At the r2SCAN with semicore states level, a Ga atom (bonded to 4 O at 1.81 to 1.89 Å) in amorphous phase of InGaZnO₄ (3 K/ps quench) (defect-free, melt-quenched sample 2) (remark: such values missed their lab check; a learned potential made the glass) shows a quadrupole coupling C_Q of ⁷¹Ga of 10.0 MHz.